Y5AgSe4 in C2/m / r2SCAN / bulk elastic modulus 74 GPa